* zircon-type hafnium silicate, missing O atom, charge -3, spin 1/2, about Cs symmetry, nucleus: Hf with 7 O at 2.09 to 2.38 Å and 1 Hf at 3.06 Å, 3.06 Å from the atom with the most spin: r2SCAN on HSE06 geometries (remark: the state is in doubt) Voronoi spin population of the atom 0.077 electrons
* amorphous InZnO_x (In/Zn = 1/3), O atom (bonded to 1 In and 4 Zn; 2.73 Å from the defect) at interstitial H (charge -1; as H on metal; nearest metals Zn at 1.7 Å, Zn at 1.7 Å, Zn at 2.9 Å, In at 2.9 Å and Zn at 3.1 Å): HSE06 on r2SCAN geometries (remark: such values missed their lab check; a learned potential made the glass; usually not the lowest form at this charge) ¹⁷O quadrupole coupling constant (C_Q) 1.39 MHz
* bare Mo(110), Cl atom (in Cl4W; bonded to W, and to 2 Mo of the surface) of the adsorbed product of the step WCl5 → WCl4* + Cl*, coverage 0.89 per nm²: r2SCAN on r2SCAN+rVV10 geometries (remark: the product may have lower forms) Q_Bader of Cl (ground state) -0.63 e, net Bader charge of the core-ionized chlorine atom, core-hole charge included -0.09 e, adsorbate's uptake of Bader electrons in response to core ionisation (overstates the charge transfer) 0.64
* dissociative ionization of gaseous RuH(CO)2 to RuH(CO)⁺ + CO + 2e⁻ by electron impact: B2GP-PLYP-D3(BJ)//ωB97X-D3(BJ) (remark: not checked against measurements) thermochemical onset at 0 K 9.87 eV
* clean Cu(111) surface after addition of 9.1 F/nm², recoil ejection of CuF from the surface, kick along the outward normal to the group CuF as a whole with ligands that it shared with its neighbours, which has 9 Cu-Cu, 1 Cu-F and 2 F-Cu bonds to the surface and whose Cu lies 1.33 Å below the highest atom, 0.66 nm² cell at 0 K, one trajectory after a recoil of 6.213 eV: r2SCAN molecular dynamics (remark: may be off, as the trajectory didn't conserve energy well) Δz of CuF at 14.7 fs 0.540 Å, Δz of CuF at 29.21 fs 1.03 Å, Δz of CuF at 46.89 fs 1.56 Å, Δz of CuF at 64.09 fs 2.01 Å, Δz of CuF at 85.97 fs 2.53 Å, Δz of CuF at 112.09 fs 3.05 Å
* the reaction SiH2CH3* → CH3* + SiH2* on Si-terminated HfSi(210) (axes b < c < a): rev-vdW-DF2 (remark: the barrier may be far too high, as the path may not begin at the reactant's lowest pose) breaking C-Si bond distance at the TS 2.79 Å, ν‡ (magnitude of the imaginary frequency, fixed slab) 158 1/cm, net Bader charge of the adsorbate at the transition state -0.95 e, change in forward activation energy on including zero-point energy -0.08 eV
* reaction RuH2(PF3)4(g) + SiCl4(g) + H2(g) → RuSi(s) + 4 PF3(g) + 4 HCl(g): CCSD(T) with measured sublimation enthalpies and rev-vdW-DF2's formation energy of the solid ΔrH(298 K) 3.96 eV
* a 5-layer stack of MoS2 in AbA BcB AbA BaB CbC stacking, sites lettered from the bottom, anions in capitals: r2SCAN+rVV10 (remark: not checked against measurements) interlayer adhesion energy per interface 22.19 meV/Å^2, dipole potential step (upper vacuum relative to lower vacuum) 56.6 mV, 2D sheet polarization normal to the plane (positive toward the top) 0.501 pC/m
* dissociation of MoClBr into MoBr and Cl in the gas phase: PBE0-D3(BJ)//ωB97X-D3(BJ) (remark: not checked against measurements) bond cleavage energy at 0 K 3.86 eV
* β-silicon nitride, P-on-N substitution, at the N site with 3 Si neighbors (average distance 1.74 Å), spin moment 1 μB in the -1 charge state and 0 μB in the -2 charge state, with the -1 charge state in a metastable structure: DD-r2SCAN (remark: one charge is never the lowest (negative U); such barriers missed their lab check, and real ones can be far lower) classical electron capture barrier at charge -1 from the configuration coordinate diagram 0.44 eV, non-radiative electron-capture barrier by Marcus theory, starting from charge state -1 0.53 eV
* amorphous InGaZnO_x (In/Ga/Zn molar ratio 2/2/1), O atom (bonded to 1 In, 2 Ga and 1 Zn at 1.88 to 2.55 Å), pristine, quenched model 7: HSE06 on r2SCAN geometries (remark: such values missed their lab check; a learned potential made the glass) ¹⁷O quadrupole coupling constant (C_Q) 3.12 MHz
* gaseous BCl2(NHMe), name: dichloro(methylamino)borane: CCSD(T)//ωB97X-D3(BJ) vertical ionization potential 10.28 eV
* lanthanum-doped wurtzite Al0.83Sc0.17N (2.08% of cation sites), relaxed lattice parameters and positions (zero stress), one Al39Sc8LaN48 SQS, no configurational averaging: HSE06 on r2SCAN+rVV10 geometries (remark: this method missed its lab check) calculated bandgap (counting any defect levels) 4.64 eV
* amorphous SiO2 with 4.1 OH/nm², band of the antisymmetric Si-O stretch of O bonded to two Si (one mode per cell) at the reacting site after the step O-H* + SiPh(OMe)3 → O-SiPh(OMe)2* + MeOH, 1.5 nm² per periodic cell: r2SCAN+rVV10 (remark: not checked against measurements; one small patch, and a learned potential made the glass; the product may have lower forms) surface-normal component of the infrared intensity per cell 230 km/mol
* Si–H oxidation in SiH(GeH3)F–H (SiGe model cluster) by HO2⁻(aq), 3 more waters included explicitly, 1 mol dm⁻³ etchant, oxidation proceeds stepwise: LC-ωPBE-D3(BJ)/SMD//B3LYP-D4 (remark: this method missed its lab check; the change with temperature is unreliable) log10 of the reaction rate per bond in 1/s from the Eyring equation at 80 °C with 1 M etchant -0.8
* InGaZnO4 with an amorphous structure, O atom (neighbours Ga at 1.88 Å (which has 4 O), Ga at 1.95 Å (5 O), Zn at 2.03 Å (4 O), In at 2.14 Å (5 O)), pristine, quenched model 8, 1 eV broadening, energies calibrated against the measured ZnO peak: r2SCAN with a full core hole (remark: such values missed their lab check; a learned potential made the glass) O K-edge onset energy (σ = 0.25 Mb) 533.11 eV, intensity-weighted mean energy of the O K-edge absorption (528–548 eV) 538.83 eV, energy of the 1st of 2 peaks in the oxygen K-edge X-ray absorption spectrum 535.7 eV, O K-edge XAS peak position (peak 2 of 2) 541.8 eV
* the gas-phase reaction GeMe3(iPr) → GeMe3 + iPr: a collision-limit estimate on CCSD(T)//PBE0-D3(BJ) (remark: not checked against measurements) maximum possible log10 k∞ at 200 °C, k∞ in s⁻¹ -15.0, maximum possible log10 k∞ at 300 °C, k∞ in s⁻¹ -9.0, maximum possible log10 k∞ at 400 °C, k∞ in s⁻¹ -4.7
* gas-phase addition of SiH4 to MoO2Br2 to form MoH(O)(SiH3O)Br2: PW6B95-D3(BJ)//ωB97X-D3(BJ) (remark: not checked against measurements) singlet TS enthalpy relative to isolated reactants (T = 298 K) 77.1 kJ/mol
* O₂Si-back-bonded Si dangling bond near the SiO2/Si(001) interface of model 2, 0.9 Å into the amorphous SiO2 from interface 1, total charge -1, reaction: Si-H + H in a bond of the channel → bare Si + H2: HISS (remark: one path at one site in one model; the bonds that change differ from those named; an end point may not be fully relaxed; more than one step, with one saddle converged; the same calculation in HSE06 missed its lab check) forward activation energy 1.40 eV
* Pca2₁ Hf0.5Zr0.5O2 with 6.25% Ni on cation sites, compensated by vacancies on 3.12% of O sites, relaxed lattice parameters and positions (zero stress), one Hf15Zr15Ni2O62 SQS, no configurational averaging: r2SCAN+rVV10 effective coordination number of oxygen 3.4, mean bond length of oxygen atoms 2.126 Å
* amorphous InGaZnO_x (In/Ga/Zn molar ratio 1/1/2), O atom (neighbours Ga at 1.86 Å (which has 4 O), Zn at 1.93 Å (4 O), Zn at 1.98 Å (4 O), Zn at 2.27 Å (4 O); 2.73 Å from the defect) at an O vacancy (charge 0; the missing O was bonded to 1 Ga and 2 Zn; nearest metals Ga at 1.5 Å, Zn at 1.6 Å, Zn at 1.7 Å, Zn at 3.2 Å and Ga at 3.3 Å): r2SCAN ΔSCF (remark: not checked against measurements; a learned potential made the glass) XPS chemical shift ΔEb of the O 1s level relative to its mean in the defect-free film 0.15 eV
* reaction MnCl3(g) + e⁻ → MnCl2(g) + Cl⁻(g): CCSD(T)//ωB97X-D3(BJ) (remark: not checked against measurements) thermochemical onset at 0 K -2.02 eV
* TaAl3 (I4/mmm), D022 structure, in tension along [110], other stresses relaxed: RPBE (remark: not checked against measurements) engineering tensile strain at peak stress 17.5 %
* polar orthorhombic (Pca21) ZrO2 with Ce on 18.8% of the cation sites, fully relaxed, one Zr26Ce6O64 SQS, uniform shift-across (SA) switching path through Pbcm, O passing through the cation planes: r2SCAN meta-GGA (remark: the same calculation in r2SCAN+rVV10 missed its lab check; real films switch at far lower fields) intrinsic coercive field from the maximum slope of the switching path, forward 12.7 MV/cm, backward-switching intrinsic Ec, from the steepest gradient of the energy–polarization path 12.3 MV/cm